{"formula": "polar orthorhombic (Pca21) ZrO2 with Al on 6.25% of the cation sites and compensating vacancies on 1.56% of the O sites", "case": "clamped to the polar phase's (001) plane at -1% biaxial strain, in its own lowest orientation, one quasi-random Zr30Al2O63 cell", "xc": "PBEsol", "remark": "not checked against measurements", "shortest axis of the pseudocubic unit cell [Å]": 4.983, "pseudocubic lattice parameter b_pc, with a_pc ≤ b_pc ≤ c_pc [Å]": 5.088, "largest of the three pseudocubic cell lengths [Å]": 5.188}
{"formula": "CH3C(C)NCHCHN* dissociation into CH3CC* and NCHCHN* on the NiAl(110) surface", "xc": "non-spin-polarized r2SCAN+rVV10//rev-vdW-DF2 in VASP", "remark": "the same calculation in rev-vdW-DF2 missed its lab check; these minima needn't be the lowest", "forward E_b with the local minimum just ahead of the TS on the path as initial state [eV]": 0.454, "reverse barrier from the local minimum just after the transition state [eV]": 0.857}
{"formula": "Si(111) with one H bonded to every outermost Si atom", "case": "etch step (*Si)3SiH + Br2(g) → (*Si)2SiHBr + *SiBr (Br2 breaking the Si-Si back bond), 1.15 nm² slab cell", "xc": "r2SCAN+rVV10", "remark": "this method missed its lab check on barriers; a lower path may exist", "energy barrier from the adsorbed state [eV]": 0.91, "apparent activation barrier relative to the separated reactants [eV]": 0.61, "effective activation energy E_a,eff (largest uphill climb from any state to a later one) [eV]": 0.91}
{"formula": "molybdenum disilicide", "sg": "I4/mmm", "case": "interstitial chlorine atom (Cl_i)", "xc": "r2SCAN + defect scattering theory", "remark": "not checked against measurements; only the initial slope, as a whole at.% may add far less; may not be converged with the cell's size", "average residual resistivity per at.% over crystal directions, dilute limit [μΩ cm per at.%]": 71.0, "Δρ_0,a/c in the dilute limit [μΩ cm per at.%]": 66.6, "dilute-limit defect resistivity per at.% for current along c [μΩ cm per at.%]": 79.8}
{"formula": "wurtzite AlN", "sg": "P63mc", "case": "As on Al's site, charge +2, no free-carrier scattering, 1e20 defects/cm³, averaged over directions", "xc": "PBEsol (partly with r2SCAN force constants) + T-matrix and Boltzmann transport", "remark": "the same calculation in r2SCAN missed its lab check on dopants that give free carriers; the defect's scattering is probably a little low", "k_L (T = 200 K) [W/(m·K)]": 244, "k_L (T = 400 K) [W/(m·K)]": 125, "k_L (T = 600 K) [W/(m·K)]": 86.5}
{"formula": "monoclinic hafnia", "sg": "P2_1/c", "case": "substitutional ruthenium impurity at the hafnium site (RuHf), q = -1, S = 1/2, approximately C1 symmetry", "xc": "HSE06", "spin population summed over all Hf atoms [electrons]": 0.01, "spin population summed over all O atoms [electrons]": 0.13, "spin population summed over all Ru atoms [electrons]": 0.86}
{"formula": "a free-standing (110) film of 5 cation layers cut from zinc blende (F-43m) ZnO", "case": "indexed on a 4.5 × 4.5 × 4.5 Å cell, bare", "xc": "r2SCAN+rVV10", "remark": "this method missed its lab check", "Δd_1,2/d_bulk (cation layers counted from the surface, average of both surfaces) [%]": -16.5, "Δd_2,3/d_bulk (cation layers counted from the surface, average of both surfaces) [%]": 2.6}
{"formula": "F-transfer step from adsorbed CF2 to the Rh(211) surface, CF2* → CF* + F*", "xc": "harmonic transition-state theory on r2SCAN+rVV10//rev-vdW-DF2", "remark": "the same calculation in rev-vdW-DF2 missed its lab check on barriers; the slab's lower magnetic state isn't used", "log10 of the forward rate constant in s⁻¹ at 200 °C": 7.3, "log10 of the forward rate constant in s⁻¹ at 300 °C": 8.2, "log10 of the forward rate constant in s⁻¹ at 400 °C": 8.9, "log₁₀(k_−1/s⁻¹), reverse step, per site with θ = 1 for each reacting adsorbate, T = 300 °C": -0.6}
{"formula": "4H-silicon carbide", "case": "substitutional gallium impurity at the carbon site (GaC), Wyckoff 2b site, 4-fold coordinated by Si, mean neighbour distance 1.88 Å", "xc": "r2SCAN with HSE06 band edges", "remark": "such peaks were too low in GaN; this method missed its lab check on levels", "free-to-bound emission peak (radiative hole capture, initial q = -1) [eV]": 1.46}
{"formula": "amorphous indium gallium zinc oxide with an atomic ratio of In:Ga:Zn = 2:3:1", "case": "O atom (bonded to 1 In, 2 Ga and 1 Zn; 2.49 Å from the defect) at an O vacancy holding one H (charge +1; as H on metal; the missing O was bonded to 1 In and 2 Ga; nearest metals Ga at 1.8 Å, In at 2.2 Å, Ga at 2.9 Å, Ga at 3.4 Å and Ga at 3.6 Å)", "xc": "LAK on r2SCAN geometries", "remark": "such values missed their lab check; a learned potential made the glass; includes a lasting rearrangement of the glass", "¹⁷O quadrupole coupling C_Q (eQV_zz/h) [MHz]": 2.60}
{"formula": "SiFI3 on the Si-terminated (10-12) surface of NbSi2", "xc": "rev-vdW-DF2", "d(I_ads–Nb_surf), shortest [Å]": 3.06, "fluorine–silicon bond length in the adsorbate [Å]": 1.60, "longest Si-I bond length in the adsorbate [Å]": 2.53}
{"formula": "bare Mo(110)", "case": "MoO2Cl2 adsorbed on a full inhibitor layer of 3-hexyne (bound by hexyne → C6H9* + ½ H2; 3.3 per nm²), 1.54 nm² cell", "xc": "optB88-vdW//r2SCAN+rVV10", "remark": "not checked against measurements; the adsorbed precursor is ionized, so this holds only at about one per cell", "molecular adsorption energy (negative if bound) [eV]": -0.74}
{"formula": "surface reaction CH3CCHC_ads → CH2CCHC_ads + H_ads on IrAl(110), Al/Ir termination", "xc": "optB88-vdW//rev-vdW-DF2", "remark": "not checked against measurements", "reaction energy with each species adsorbed separately [eV]": -0.12}
{"formula": "amorphous InGaZnO4 (cooled at 270 K/ps)", "case": "Ga atom (bonded to 4 O; 2.89 Å from the defect) at an O vacancy holding one H (charge +1; as H on metal; the missing O was bonded to 2 In, 1 Ga and 1 Zn; nearest metals In at 2.0 Å, Zn at 2.2 Å, In at 2.8 Å, Ga at 3.3 Å and Ga at 3.5 Å)", "xc": "r2SCAN", "remark": "such values missed their lab check; a learned potential made the glass; includes a lasting rearrangement of the glass", "⁷¹Ga C_Q [MHz]": 10.0, "electric-field-gradient (EFG) asymmetry η": 0.64}
{"formula": "phosphorus-doped oxide (PSG) with 1 P per 8 Si (Si32P4O74 cell)", "case": "reaction P-O + NH3 → P-NH2 + H-O of one molecule with one P-O bond, at a representative 1.56 Å P–O bond, attacked P coordinated by 4 O, leaving O by 1 P and 1 Si, P–O–Si angle 143°", "xc": "transition-state theory on r2SCAN+rVV10", "remark": "not checked against measurements; the glass is a bond-switching model; other bonds change too; the highest of 2 saddles; the H passes by way of another atom; a higher saddle may lie on the way; no tunnelling or back reaction", "decadic logarithm of the rate in s⁻¹, normalised per bond, with the dissolved molecules in equilibrium with 1 bar of gas at 400 °C": -6.3, "decadic logarithm of the rate in s⁻¹, normalised per bond, with the dissolved molecules in equilibrium with 1 bar of gas at 900 °C": -1.4}
{"formula": "ZrO2", "sg": "Pca21", "case": "Ni on Zr's site", "xc": "G0W0@r2SCAN + r2SCAN relaxation energies", "remark": "less sure for a partly filled d or f shell; the host's gap may be too narrow; not converged with the cell's size; not checked against measurements", "E(0/1-) - E_VBM [eV]": 1.49}
{"formula": "magnesium oxide", "case": "substitutional carbon impurity at the oxygen site (CO), charge +2, spin 1, about C2v symmetry, nucleus: O with 6 Mg at 2.09 to 2.16 Å, 2.78 Å from the atom with the most spin, mean of 4 alike", "xc": "PBEsol on HSE06 geometries", "remark": "this charge is never the stable one", "¹⁷O isotropic hyperfine coupling constant [MHz]": -1.81, "anisotropic part b of the ¹⁷O hyperfine interaction (A∥ = a_iso + 2b) [MHz]": -2.67, "Voronoi spin population of the atom [electrons]": 0.032}
{"formula": "Ru(0001) clean surface", "case": "reaction C5H5* + H* → CpH (ligand's removal by adsorbed hydrogen; following CpH → C5H5* + H*), in-plane supercell area 1.01 nm²", "xc": "RPBE//r2SCAN+rVV10", "remark": "not checked against measurements", "reaction energy with products at infinite separation [eV]": 1.27, "ΔE_rxn (adsorbed products, before desorption) [eV]": 0.47, "E_des of the gaseous product [eV]": 0.80}
{"formula": "4-atom magnesium nucleus on the surface of monolayer WSe2", "case": "lowest total energy among the structures sampled, no cluster-surface reaction", "xc": "PBEsol", "remark": "the same calculation in r2SCAN+rVV10 missed its lab check; the program warned about an electronic state", "dissociation energy for loss of one atom as an isolated adatom [eV]": 0.46}
{"formula": "reaction Ru(tmm)(CO)2* → Ru(tmm)(CO)* + CO* on Al-terminated RuAl(100)", "case": "tmm: trimethylenemethane", "xc": "harmonic transition-state theory on optB88-vdW//rev-vdW-DF2", "remark": "the same calculation in rev-vdW-DF2 missed its lab check on barriers; the barrier may be far too high, as the path may not begin at the reactant's lowest pose", "log₁₀(k_−1/s⁻¹), reverse step, per site with θ = 1 for each reacting adsorbate, T = 300 °C": 9.9}
{"formula": "gaseous GaCl3(OH2)⁻", "case": "doublet, in loosely held pieces, anion of: aquatrichlorogallium", "xc": "ωB97X-D3(BJ)", "distance between the closest pair of gallium and chlorine atoms [Å]": 2.239, "r(Ga-O) [Å]": 4.081}
{"formula": "amorphous indium gallium zinc oxide with an atomic ratio of In:Ga:Zn = 5:1:6", "case": "O atom (neighbours Zn at 2.01 Å (which has 4 O), Zn at 2.04 Å (4 O), Zn at 2.06 Å (4 O), In at 2.08 Å (4 O); 2.42 Å from the defect) at an O vacancy holding one H (charge +1; as H on metal; the missing O was bonded to 2 In and 2 Zn; nearest metals Zn at 2.0 Å, In at 2.3 Å, Zn at 2.4 Å, In at 2.5 Å and Zn at 2.9 Å)", "xc": "HSE06 on r2SCAN geometries", "remark": "such values missed their lab check; a learned potential made the glass; the sign means little, as η is near 1", "¹⁷O quadrupole coupling C_Q (eQV_zz/h) [MHz]": -2.94, "electric-field-gradient (EFG) asymmetry η": 0.89}
{"formula": "h-boron nitride", "sg": "P6_3/mmc", "case": "substitutional lead impurity at the boron site (PbB)", "xc": "r2SCAN+rVV10 with HSE06 band edges + a polaron self-interaction correction", "remark": "spin-orbit coupling matters here, and is left out; the host's gap may be too narrow; this method missed its lab check", "E(0/1-) - E_VBM [eV]": 2.27, "E_CBM - E(0/1-) [eV]": 3.24}
{"formula": "gaseous NbMe4", "case": "name: tetramethylniobium", "xc": "CCSD(T)//ωB97X-D3(BJ)", "remark": "not checked against measurements", "vertical IE [eV]": 6.47, "ionization energy (adiabatic) [eV]": 6.20, "vertical electron affinity [eV]": 0.38, "adiabatic electron affinity (EA_a) [eV]": 0.77, "vertical detachment energy of the anion [eV]": 1.02}
{"formula": "gallium nitride", "case": "Ni_i diffusion, path: the lowest for long-range travel within one plane, charge +2", "xc": "PBEsol", "remark": "not checked against measurements", "barrier height for migration [eV]": 1.14}
{"formula": "AlB2-type tantalum diboride", "case": "cell and coordinates from the r²SCAN meta-GGA", "xc": "PBEsol", "G/A (ballistic) across (0001) [×10¹⁵ S/m²]": 1.31, "G/A (ballistic) across (10-10) [×10¹⁵ S/m²]": 1.29, "G/A (ballistic) across (11-20) [×10¹⁵ S/m²]": 1.30, "G/A (ballistic) across (10-11) [×10¹⁵ S/m²]": 1.29}
{"formula": "gaseous PH2Br", "case": "name: bromophosphine", "xc": "r2SCAN-D4//ωB97X-D3(BJ)", "remark": "this method's mean absolute error is over its lab check's limit", "vertical IE [eV]": 9.74}
{"formula": "an O vacancy near the interface of amorphous La2O3 on amorphous SiO2", "case": "1.8 Å into the amorphous La2O3 from interface 1, total charge 0, reaction: the O vacancy + H2 → 2 H on its cations", "xc": "RPBE", "remark": "one path at one site in one model; the products have a lower arrangement; a lower spin state wasn't relaxed; not checked against measurements", "energy of the reaction-path end point relative to the neutral site and H2 at infinite separation [eV]": -1.68}
{"formula": "trigonal tellurium", "sg": "P3_121", "case": "substitutional carbon (CTe), atoms exchanged with reservoirs of the pure elements", "xc": "HSE06", "remark": "an unsure finite-size correction; not checked against measurements", "formation energy (E_F = E_g/2) [eV]": 4.28, "thermodynamically stable charge state at E_F = E_VBM + E_g/2 [e]": -2, "defect formation energy at the valence band maximum (q = 0) [eV]": 4.42, "defect formation energy at the valence band maximum (q = -1) [eV]": 4.64, "defect formation energy at the valence band maximum (q = -2) [eV]": 5.00}
{"formula": "gaseous AsF3", "case": "name: arsenic trifluoride", "xc": "ωB97X-D3(BJ)", "Hirshfeld atomic charge of As [e]": 0.57, "partial charge per F atom (Hirshfeld) [e]": -0.19}
{"formula": "sinoite (disilicon dinitride oxide)", "case": "substitutional fluorine impurity at the oxygen site adjacent to a vacant oxygen site (FO–VO), charge -1, atom: F with 1 Si at 1.77 Å, part of the defect", "xc": "PBEsol ΔSCF on r2SCAN geometries", "remark": "such values missed their lab check, which had only other elements", "F 1s core-level binding energy shift relative to substitutional F on the O site in charge state +1 [eV]": -5.61}
{"formula": "gas-phase reaction IrI4 → IrI3 + I", "xc": "a collision-limit estimate on ωB97M(2)//PBE0-D3(BJ)", "remark": "not checked against measurements; a ground state's spin is unsure", "log10 k_∞ (s⁻¹), upper bound, 200 °C": -2.3, "log10 k_∞ (s⁻¹), upper bound, 300 °C": 1.0, "log10 k_∞ (s⁻¹), upper bound, 400 °C": 3.4}